SrPbGe2O6 [Fm-3m] (under uniaxial strain of -0.75% in the [111] direction) was studied in SevenNet-0 (machine-learned potential), where its elastic strain energy equals 0.594 meV atom⁻¹ and its axial stress under uniaxial loading (tensile positive) equals -2.181 GPa.
Within HISS, C10H18Br2N4S2Sn [P-1] (remark: doubtful: the cell's symmetry or starting geometry may have kept it from a lower structure) is found to have a computed VBM–CBM gap of 4.93 eV.
WPd4Ag intermetallic [Pmmm] was studied in PBEsol (remark: doubtful: the cell isn't fully relaxed), where its density of states N(E) averaged over approximately E_F ± 0.2 eV equals 0.722 states/eV per atom.
Within PBEsol, the ruthenium iridium silicide Ru3Ir2Si5 [C2/m] is found to have a density of states N(E) averaged over approximately E_F ± 0.2 eV of 0.201 states/eV per atom.